Simulation summary

| Compound | Space group | System | Method | Remark | Result | measured |
|---|---|---|---|---|---|---|
| Mg3 O1 Sn1 | Pm-3m, #221 | - | DFT-r2SCAN | without scattering by electrons | κL along a at 300 K (BTE, r2SCAN) 4.69 W m-1 K-1; component of the lattice thermal conductivity tensor along b at 300 K (DFT-r2SCAN, BTE) 4.69 W m-1 K-1; c-axis lattice thermal conductivity at 300 K from the Boltzmann transport equation with r2SCAN 4.69 W m-1 K-1; isotopically pure average lattice thermal conductivity at 300 K (r2SCAN, BTE) 4.79 W m-1 K-1; lattice thermal conductivity along the most conductive direction at 300 K (BTE, r2SCAN) 4.69 W m-1 K-1 | - |
| Ca3 Pb1 Se4 | Pmmm, #47 | - | DFT-HSE06 | - | computed bandgap energy 2.4 eV | - |
| cubic Laves phase ZrFe2 (210) | - | - | DFT-r2SCAN | - | vacuum work function 3.6 eV | - |
| Ba1 Bi2 O6 | P-31m, #162 | - | PBE0, of the electrons alone, at long wavelengths | - | birefringence 0.257; refractive index (RI) 1.912 | - |
| Ba2 Si1 Zn3 | Cm, #8 | - | DFT-r2SCAN | - | modulus of rigidity (G) 20 GPa; elastic modulus (E) 51 GPa | - |
| Mn1 Ta2 | I4/mmm, #139 | - | r²SCAN, for the best-conducting or the mean polarisation | above a zero of ε1 at 0.99 eV that is too damped to count | Epl of the lowest plasmon mode (best-conducting or average polarization) 22.25 eV | - |
| Co1 Ni1 Si4 | R-3m, #166 | - | DFT-r2SCAN | - | spin polarization of the current (negative for minority spin) 0.00 %; smallest principal plasma frequency 5.53 eV; intraband plasma frequency maximised over crystal directions 5.82 eV; ρλ figure of merit 14.8 10⁻¹⁶ Ω m²; ρλ along the best axis 14.2 10⁻¹⁶ Ω m²; resistivity × electron MFP, worst axis 15.9 10⁻¹⁶ Ω m² | - |
| Sr2Rh3Zn | R-3m | - | DFT-r2SCAN | - | root mean square Fermi velocity 3.81 10⁵ m/s; plasma frequency along the a axis 3.53 eV; plasma frequency along the b axis 3.53 eV; plasma energy along the c direction 1.90 eV | - |
| Al1 C1 Ta3 | Cmcm, #63 | - | DFT-PBEsol | - | heat of formation -0.5 eV per atom | - |
| Ag1 Ga1 Hg2 S2 Se2 | Cm, #8 | - | HSEsol | - | cell volume per atom 24 A^3/atom | - |
| zinc orthosilicate-III | - | - | DFT-HSE06 | - | computed bandgap energy 4.7 eV | Zn2SiO4 (willemite, R-3): band gap = 5.4 eV |
| Ag1 In1 Se3 Zn1 (112) | Cm, #8 | - | DFT-r2SCAN | - | surface energy 0.4 J m-2 | - |
| As1 Be1 P1 Sn1 | Cc, #9 | - | DFT-r2SCAN | - | Debye sound velocity 3.64 km/s; longitudinal sound velocity along the fastest direction 5.84 km/s; slowest speed of sound in any crystal direction 2.79 km/s; acoustic impedance Z (polycrystal) 25.5 MRayl; Cahill–Watson–Pohl κL,min at T = 300 K 0.80 W m-1 K-1 | - |
| Cu1 In1 Mg2 Se4 | I-42m, #121 | temperature: 600, bands: hse06, carriers: holes, doping: 19 | AMSET without the carriers' screening of phonons (r²SCAN's bands fitted to HSE06's, with spin-orbit coupling) | - | p-type Seebeck coefficient S (10¹⁹ cm⁻³, 600 K, AMSET) 477 uV/K; AMSET-calculated p-type power factor maximized over carrier concentration at 600 K 11.1 μW/(cm K²); doping-optimised p-type AMSET power factor along the most favourable axis at 600 K 12.7 μW/(cm K²); p-type power factor anisotropy at 600 K (AMSET, best-axis peak over worst-axis value at the same doping) 1.6; maximum p-type thermoelectric figure of merit at 600 K (assumed κL) 0.50 | - |
| In1 Na1 Se2 | I-42d, #122 | - | r²SCAN+rVV10 | - | frequency of the lowest-lying optical mode 53 cm-1; highest Γ-point phonon frequency including LO–TO splitting 253 cm-1 | - |
| ZrNbTc | P4/nmm | - | DFT-r2SCAN | - | net magnetic moment μ 0.0 μB/atom | - |